crystal, system, method, remark, result
organosilicate glass (SiCOH) with CH3/Si = 2/3 (Si27C18O45H54 model), "reaction Si-O + CH3OH → Si-OCH3 + H-O of one molecule with one Si-O bond, at one 1.63 Å bond picked for a low transition state and for a low product, with the attacked Si bonded to 4 O, and the leaving O to 2 Si at an angle of 126° to the bond, before the molecule comes", r2SCAN+rVV10, the glass is a bond-switching model, partial charge of the attacked silicon from Bader analysis 3.26 e; net atomic charge of the leaving O from Bader analysis -1.64 e
"hydrogenated silicon nitride glass (SiN:H, H atomic fraction 20%) represented by Si44N62H26", "reaction Si-H + NH3 → Si-NH2 + H2 of one molecule with one Si-H bond, at one 1.48 Å bond picked as typical, with the attacked Si bonded to H at 1.48, N at 1.71, N at 1.75 and N at 1.75 Å, and the leaving H to 1 Si, at the transition state", r2SCAN+rVV10, the glass is a bond-switching model; the highest of 2 saddles, partial charge of the attacked silicon from Bader analysis 3.05 e; net atomic charge of the leaving H from Bader analysis -0.44 e; Bader effective charge of the N atom originating from the molecule -1.57 e; atoms-in-molecules (AIM) net charge of the transferred hydrogen 0.49 e
Si2N2O with an amorphous structure, "reaction Si-O + H2O → Si-OH + H-O of one molecule with one Si-O bond, at one 1.64 Å bond picked as typical, with the attacked Si bonded to 1 O and 3 N, and the leaving O to 2 Si at an angle of 114° to the bond, in the product", r2SCAN+rVV10, a learned potential made the glass; other bonds change too; the attacked bond doesn't fully break, partial charge of the attacked silicon from Bader analysis 3.14 e; net atomic charge of the leaving O from Bader analysis -1.57 e; Bader effective charge of the O atom originating from the molecule -1.45 e; atoms-in-molecules (AIM) net charge of the transferred hydrogen 0.69 e
organosilicate glass (SiCOH) with one methyl group to each Si (modelled as Si22C22O33H66), "reaction Si-O + H2O → Si-OH + H-O of one molecule with one Si-O bond, at one 1.63 Å bond picked as typical, with the attacked Si bonded to 3 O and 1 C, and the leaving O to 2 Si at an angle of 148° to the bond, at the transition state", r2SCAN+rVV10, the glass is a bond-switching model, partial charge of the attacked silicon from Bader analysis 3.14 e; net atomic charge of the leaving O from Bader analysis -1.54 e; Bader effective charge of the O atom originating from the molecule -1.38 e; atoms-in-molecules (AIM) net charge of the transferred hydrogen 0.66 e
hydrogenated amorphous silicon carbon nitride (SiCN:H) with 39 at.% H (model composition Si36N22C28H54), "reaction Si-H + CH3OH → Si-OCH3 + H2 of one molecule with one Si-H bond, at one 1.49 Å bond picked as typical, with the attacked Si bonded to 1 H, 2 N and 1 C, and the leaving H to 1 Si, in the product", r2SCAN+rVV10, the glass is a bond-switching model, partial charge of the attacked silicon from Bader analysis 3.05 e; Bader effective charge of the O atom originating from the molecule -1.39 e
hydrogenated amorphous silicon carbide (SiC:H) with 42% H (modelled as Si40C44H60), "reaction Si-C + HF → Si-F + H-C of one molecule with one Si-C bond, at one 1.9 Å bond picked for a low transition state, with the attacked Si bonded to 4 C, and the leaving C to 4 Si at angles of 84°, 104° and 136° to the bond, before the molecule comes", r2SCAN+rVV10, the glass is a bond-switching model, partial charge of the attacked silicon from Bader analysis 2.78 e; net atomic charge of the leaving C from Bader analysis -2.71 e
amorphous SiOCN with 11 at.% H (Si40O40N18C10H14 model), "reaction Si-O + HF → Si-F + H-O of one molecule with one Si-O bond, at one 1.64 Å bond picked for a low product, with the attacked Si bonded to 3 O and 1 C, and the leaving O to 2 Si at an angle of 144° to the bond, at the transition state", r2SCAN+rVV10, the glass is a bond-switching model, partial charge of the attacked silicon from Bader analysis 3.07 e; net atomic charge of the leaving O from Bader analysis -1.54 e; Bader effective charge of the F atom originating from the molecule -0.81 e; atoms-in-molecules (AIM) net charge of the transferred hydrogen 0.66 e
hydrogenated amorphous silicon carbon nitride (SiCN:H) with 21 at.% H (model composition Si46N32C26H28), "reaction Si-H + H2O → Si-OH + H2 of one molecule with one Si-H bond, at one 1.49 Å bond picked for a low transition state, with the attacked Si bonded to 1 H, 1 N and 2 C, and the leaving H to 1 Si, with the molecule beside it, before it reacts", r2SCAN+rVV10, the glass is a bond-switching model, partial charge of the attacked silicon from Bader analysis 2.63 e; net atomic charge of the leaving H from Bader analysis -0.67 e; Bader effective charge of the O atom originating from the molecule -1.26 e; atoms-in-molecules (AIM) net charge of the transferred hydrogen 0.59 e